Ra2AcIrO6 (#148) by DFT (r2SCAN) -> total magnetic moment per atom 0.20 Bohr magnetons per atom
MgCoO3 (#2) by r2SCAN+U -> elastic constant C11 343 GPa, elastic constant C12 136 GPa, elastic constant C13 106 GPa, elastic constant C22 334 GPa, elastic constant C23 110 GPa, elastic constant C33 286 GPa
Li2Ag2MgF6 (#12) by DFT (r2SCAN) -> Bader volume averaged over Li sites 2.9 Å³, Bader volume averaged over Ag sites 18.4 Å³, Bader volume averaged over Mg sites 4.4 Å³, Bader volume averaged over F sites 13.6 Å³
marshite (CuI) by r2SCAN+SOC -> r2SCAN band gap with spin-orbit coupling 1.58 eV; vs expt.: band gap = 3.0 eV (approximate)
Cs2CePr2Se6 (#12) by r2SCAN+rVV10 (remark: 4f levels left out) -> calculated electronic band gap 1.19 eV
NaBiCu2O4 (#129) by r2SCAN+U -> energy above hull (E_hull) 37 meV per atom, calculated density 6.31 g/cc, ΔH_f (incl. SOC) -1.103 eV per atom
ZnSc6S4 (#63) by DFT (r2SCAN) -> worst-axis resistivity scaling figure of merit ρ_0 × λ 30.0 ×10⁻¹⁶ Ω m²
YbCo2Ge2 (#139) by DFT (r2SCAN) -> interband contribution to ε_2 at 3 eV 12, interband contribution to ε_2 at 5 eV 6.7
La6As5Te (#12) by r2SCAN+rVV10 -> average net Bader charge per La atom 1.65 e, average net Bader charge per As atom -1.72 e, average net Bader charge per Te atom -1.31 e
Fe3Co (#2) by DFT (r2SCAN) -> modulus of rigidity (G) 102 GPa, Young's modulus 261 GPa, Poisson's ratio (μ) 0.28, calculated density 8.20 g/cc, K 197 GPa, Ranganathan–Ostoja-Starzewski anisotropy index 0.46
La4SnGeN (#63) by DFT (r2SCAN) -> Fermi-level DOS projected onto La 5d orbitals (per eV per La atom) 0.68, Fermi-level DOS projected onto La 4f orbitals (per eV per La atom) 0.074, Fermi-level DOS projected onto Sn 5s orbitals (per eV per Sn atom) 0.006, Fermi-level DOS projected onto Sn 5p orbitals (per eV per Sn atom) 0.13, Fermi-level DOS projected onto Ge 4s orbitals (per eV per Ge atom) 0.007, Fermi-level DOS projected onto Ge 4p orbitals (per eV per Ge atom) 0.14
Tl3Ca2CeSe6 (#12) by r2SCAN+rVV10 -> density of states at the Fermi energy including spin-orbit interaction 0.53 per eV per atom
MnTi2(PO4)3 (#167) by hybrid DFT (HSE06) -> calculated minimum direct band gap 0.41 eV
Ca2Pt3ZnSi4 (#115) by DFT (r2SCAN) -> Pt 5d orbital occupancy per atom 9.1, occupied Pt 5d band center relative to the Fermi level -4.38 eV, Zn 3d orbital occupancy per atom 9.9, occupied Zn 3d band center relative to the Fermi level -7.72 eV, Si 3p orbital occupancy per atom 3.2, occupied Si 3p band center relative to the Fermi level -3.74 eV
RbMgAlS3 (Cmcm) by r2SCAN shifted to the HSE06 gap -> refractive index n along [100] at λ = 589 nm 2.04, refractive index along the b axis at 589 nm 2.01, c-axis refractive index at 589 nm 2.07
La6RhIr2Au (#146) by DFT (r2SCAN) -> DOS(E_F) 0.65 per eV per atom